Simulation summary

formula, system, method, remark, result
Si(001)-(2×1) slab with the remaining surface sites passivated by hydrogen, "band of the Si-H stretch of SiH bonded to Ge and two Si (one mode per cell) at the reacting site after the step Cl* + H* → HCl(g) (with one atom from each of two neighbouring top atoms that aren't dimerised (SiH-Cl and GeH-H); each site atom also has an outer H), cell area 2.4 nm²", PBEsol, the product may have lower forms, harmonic wavenumber 2097 cm-1
OH-terminated amorphous SiO2 (4.1 OH nm⁻²), "band of the O-H stretch of weakly hydrogen-bonded OH bonded to Si (the lower in wavenumber of 2 such; one mode per cell) at the reacting site before the step O-H* + O-MoCl4* → (O)2MoCl3* + HCl (earlier: MoCl5 binds at O-H and loses Cl as HCl), cell area 1.5 nm²", PBEsol, "such values missed their lab check in r2SCAN+rVV10; one small patch, and a learned potential made the glass", harmonic wavenumber 3339 cm-1
AlN(10-10) with all Al on-top sites singly occupied by NH2 and all N on-top sites by H, "band of the N-H stretch of hydrogen-bonded NH2 bonded to Al (one mode per cell) at the reacting site after the step N-H* + SiMe3(NMe2) → N-SiMe3* + HNMe2, cell area 0.9 nm²", r2SCAN+rVV10, the product may have lower forms, harmonic wavenumber 3439 cm-1; harmonic wavenumber with D in place of H 2496 cm-1